## tetragonal Ni2Pt (103) [#139]
r2SCAN results
r2SCAN Ead(H2O): -0.58 eV
r2SCAN Ead(NH3): -0.98 eV
r²SCAN relative adsorption energy ΔΔE_ads(H2O − NH3): 0.40 eV